First-principles data

Task: estimate the r2SCAN with HSE06 band edges result for a substitutional antimony dopant in open-framework Si (Si24) (Wyckoff position 8f (0, 0.24, 0.05)) (remark: further charges may be stable).
Answer: donor level (+/0) above E<sub>v</sub> 1.00 eV and donor ionization energy (+/0) 0.03 eV
In the lab, Si (Fd-3m) shows a defect level above the valence band of 1.07 eV (for Sb, donor) and a defect level below the conduction band of 39 meV (for Sb, donor, Si site).

Task: estimate the HSE06 result for Cr on Cu's site in Cu3POSe3 (Cm) (site 4b at 0.17 0.28 0.59).
Answer: donor level (+/0) above E<sub>v</sub> 0.58 eV and donor ionization energy (+/0) 0.69 eV

Task: estimate the DD-RSH-CAM result for hydrogen in an interstitial position in CaSb<sub>2</sub>Zn<sub>2</sub> (P-3m1, trigonal) (remark: further charges may be stable).
Answer: transition level (+/−) above E<sub>v</sub> 0.10 eV and transition level (+/−) below E<sub>c</sub> 0.48 eV

Task: estimate the DD-RSH-CAM result for a germanium vacancy in ternary skutterudite Ge<sub>3</sub>Ir<sub>2</sub>S<sub>3</sub> (R-3, rhombohedral) (Wyckoff position 18f (0.02, 0.18, 0.34)).
Answer: acceptor ionization energy (0/−) 0.17 eV, acceptor level (0/−) below E<sub>c</sub> 1.26 eV, double acceptor level (−/2−) above E<sub>v</sub> 0.50 eV, double acceptor level (−/2−) below E<sub>c</sub> 0.93 eV, triple acceptor level (2−/3−) above E<sub>v</sub> 1.29 eV and triple acceptor level (2−/3−) below E<sub>c</sub> 0.14 eV

Q: What does r2SCAN with HSE06 band edges give for Sb on Ge's site in GeSi3O8 (P3221)?
A: The donor level (+/0) above E<sub>v</sub> is 3.67 eV, the donor ionization energy (+/0) is 3.30 eV, the acceptor ionization energy (0/−) is 4.43 eV and the acceptor level (0/−) below E<sub>c</sub> is 2.54 eV.

Q: What does HSE06 give for O on P's site in wurtzite BP (P63mc)?
A: The acceptor ionization energy (0/−) is 1.58 eV and the acceptor level (0/−) below E<sub>c</sub> is 0.13 eV.

Task: estimate the r2SCAN with HSE06 band edges result for vanadium on the zinc site in AgO<sub>4</sub>VZn (I-4, tetragonal) (remark: further charges may be stable).
Answer: triple donor level (3+/2+) above E<sub>v</sub> 0.82 eV and donor ionization energy (+/0) 0.78 eV

Q: What does r2SCAN with HSE06 band edges give for W on Nb's site in Sr2InNbO6 (P21/c)?
A: The donor level (+/0) above E<sub>v</sub> is 4.21 eV, the donor ionization energy (+/0) is 1.07 eV, the acceptor ionization energy (0/−) is 4.77 eV and the acceptor level (0/−) below E<sub>c</sub> is 0.50 eV.

Task: estimate the DD-RSH-CAM result for substitutional chlorine on the selenium site in GeIrSe (P2<sub>1</sub>, monoclinic) (2a (0.34, 0.26, 0.94)).
Answer: donor level (+/0) above E<sub>v</sub> 0.54 eV, donor ionization energy (+/0) 0.61 eV, acceptor ionization energy (0/−) 0.65 eV and acceptor level (0/−) below E<sub>c</sub> 0.50 eV

Task: estimate the HSE06 result for Sm vacancy in Sm3Au3Bi4 (I-43d) (remark: further charges may be stable; 4f levels left out).
Answer: transition level (−/3−) above E<sub>v</sub> 0.27 eV and transition level (−/3−) below E<sub>c</sub> 0.50 eV

Task: estimate the r2SCAN with HSE06 band edges result for V on Al's site in α-Al2O3 (R-3c).
Answer: double donor level (2+/+) above E<sub>v</sub> 1.98 eV, double donor level (2+/+) below E<sub>c</sub> 6.11 eV, donor level (+/0) above E<sub>v</sub> 3.14 eV, donor ionization energy (+/0) 4.96 eV, acceptor ionization energy (0/−) 5.27 eV and acceptor level (0/−) below E<sub>c</sub> 2.83 eV

Task: estimate the HSE06 result for a nitrogen vacancy in pyrite-type N<sub>2</sub>Pt.
Answer: donor level (+/0) above E<sub>v</sub> 0.74 eV, donor ionization energy (+/0) 1.71 eV, acceptor ionization energy (0/−) 1.33 eV and acceptor level (0/−) below E<sub>c</sub> 1.12 eV

Q: What does r2SCAN with HSE06 band edges give for tungsten on the nitrogen site in Mg<sub>3</sub>N<sub>4</sub>W (Pmn2<sub>1</sub>, orthorhombic) (2a (0, 0.83, 0.14)) (remark: further charges may be stable)?
A: The double donor level (2+/+) above E<sub>v</sub> is 2.57 eV, the double donor level (2+/+) below E<sub>c</sub> is 2.26 eV and the double acceptor level (−/2−) below E<sub>c</sub> is 0.67 eV.

Q: What does HSE06 give for substitutional nitrogen on the selenium site in AsGeSe (C2/m, monoclinic)?
A: The acceptor ionization energy (0/−) is 0.39 eV and the acceptor level (0/−) below E<sub>c</sub> is 0.70 eV.

Task: estimate the HSE06 result for Cl on S's site in 1T-PtS2 (P-3m1) (remark: further charges may be stable).
Answer: donor level (+/0) above E<sub>v</sub> 0.65 eV and donor ionization energy (+/0) 0.57 eV

Q: What does HSE06 give for hydrogen in an interstitial position in B1 PbSe (remark: further charges may be stable)?
A: The transition level (+/−) above E<sub>v</sub> is 0.67 eV and the transition level (+/−) below E<sub>c</sub> is 0.05 eV.